crystal & system & theory & remark & gallium 2p3/2 core-electron binding energy shift (ΔCEBE) from the same level in the substrate [eV] & Ga 2p3/2 initial-state shift vs. the substrate line [eV] & final-state component of the Ga 2p3/2 CLS (referenced to the substrate line) [eV] \\
\hline
pristine (010) facet of β-phase Ga2O3 & surface Ga atom (bonded to 3 O, and to F of the adsorbate; 0.1 Å above the adsorbate-free surface's top heavy atom) beside reacted MoF6 (split into F4Mo (on Ga and O) and 2 × F (on Ga)), coverage 0.73 per nm² & r2SCAN ΔSCF on r2SCAN+rVV10 geometries & its lab check passed, but had no case like this; the surface is metastable, as it has a lower form; other products may be lower & -0.49 & -0.78 & 0.29 \\